DFT results

1. P2₁/c MoO₂ (010)/P4/mmm MnGa (101): r2SCAN+rVV10 work of separation 1.42 J/m², shortest distance across 2.00 Å, contact potential 1.63 eV
2. Im-3m W (110)/Imma BaAg₂ (112): r2SCAN+rVV10 work of separation 2.33 J/m², shortest distance across 2.72 Å, contact potential 2.21 eV
3. Pm-3m SrZrO3(100) on Pm-3m ScF3(100): r2SCAN+rVV10 work of separation 1.85 J/m², shortest distance across 2.09 Å, interface dipole -4.15 eV
4. Fm-3m NiSi₂ (111)/I4/mmm In (101): r2SCAN+rVV10 work of separation 1.42 J/m², shortest distance across 2.70 Å, contact potential 0.714 eV
5. P4₂/mnm CoF₂ (100) grown on Fd-3m MgAl₂O₄ (110): r2SCAN+rVV10 with HSE06 band edges valence offset (film less substrate) -0.659 eV, conduction offset (film less substrate) -2.96 eV
6. P6₃/mmc WS₂ (0001)/P6₃mc AlN (11-20), fit 3: r2SCAN+rVV10 work of separation 0.372 J/m², shortest distance across 2.94 Å, interface dipole -0.288 eV
7. F-43m InAs (100) grown on Fm-3m AgCl (100): r2SCAN+rVV10 with HSE06 band edges valence offset (film less substrate) 1.45 eV, conduction offset (film less substrate) -0.616 eV
8. Fm-3m KF (100)/R-3m B₆O (10-11), fit 2: r2SCAN+rVV10 work of separation 1.07 J/m², shortest distance across 1.43 Å, interface dipole -3.60 eV
9. BaZnAsF (P4/nmm): DD-r2SCANH with spin-orbit coupling computed band gap 1.21 eV
10. P-3m1 Ge₂Sb₂Te₅ (0001)/P-3m1 MgI₂ (0001): r2SCAN+rVV10 work of separation 0.236 J/m², shortest distance across 4.18 Å, interface dipole 0.160 eV
11. monoclinic Ge₃AsP₂ (No. 12): r2SCAN+rVV10 formation energy -0.03 eV/atom
12. Au (001)/TeO₂ (100) (paratellurite structure) interface: r2SCAN+rVV10 spacing 2.51 Å
13. P-3m1 Li₂CeP₂ (0001) grown on R3m InSe (0001): r2SCAN+rVV10 with HSE06 band edges valence offset (film less substrate) 1.32 eV, conduction offset (film less substrate) 1.63 eV
14. tetragonal In₃Co (No. 136): r²SCAN bulk modulus 83 GPa
15. I4₁/amd Sn (110)/Pnma BaH₂ (100): r2SCAN+rVV10 (remark: this method failed a lab check: work of separation) work of separation 0.783 J/m²
16. orthorhombic CaHfO3 (Pnma): HSE computed least direct gap 6.15 eV, computed band gap with spin-orbit coupling 6.09 eV